optPBE-vdW gives Se substituting for Sb (8-fold site) in BaSnZnSb2 [Cc] (1 in 12) a density of states within about 0.4 eV of the Fermi energy of 0.199 states/eV per atom.

PBEsol+D3 predicts that Bi12As4SbS23 [Cm] has a calculated maximum bandgap in the neighbourhood of the Fermi energy of 0.673 eV and a calculated highest occupied to lowest unoccupied eigenvalue gap of 0.000 eV.

r2SCAN predicts that a neutral La interstitial in La6GeBi2Te3 [C2/m] (36-atom cell) has a density of states within about 0.4 eV of the Fermi energy of 0.471 states/eV per atom.

r2SCAN predicts that a germanium substitutional on silicon (4-fold site) in lanthanum platinum indium silicide (La2Pt4InSi3) [C222] (1 in every 9 substituted) has a density of states within about 0.4 eV of the Fermi energy of 0.470 states/eV per atom.

rMS-RPBEl predicts that Bi substituting for Si in Sc5Si3 [P63/mcm] (1 in 12) (remark: doubtful: it includes the strain energy of another functional's geometry) has a substitution energy of 0.43 eV.

PBEsol+DMFT predicts that a molybdenum substitutional on tantalum in A15 Ta3Au [Pm-3n] (1 in every 24 substituted) has a maximum long-time d-shell magnetic moment in the paramagnetic phase of 0.219 μ_B and a max. instantaneous d moment of 1.756 μ_B.

BLYP+U predicts that a rhenium substitutional on cadmium in sphalerite-type cadmium telluride (1 in every 16 substituted) has a calculated highest occupied to lowest unoccupied eigenvalue gap of 0.000 eV.

HISS gives the (110) surface of magnesium boron nitride [P4/mmm] (10.9 Å thick layer) an ionization potential of 4.53 eV.